Calculated properties

## Co2Al5 (space group P63/mmc)
r2SCANh results
lattice constant a: 7.583 Å
lattice constant c: 7.501 Å
measured: a = 7.68, c = 7.61 Å (D8_11 type)